Simulation summary

Compound; Space group; System; Theory; Electron work function [eV]
CsTi3Bi2Sb3; P6_3/mmc, No. 194; (0001) face; r2SCAN+rVV10; 2.47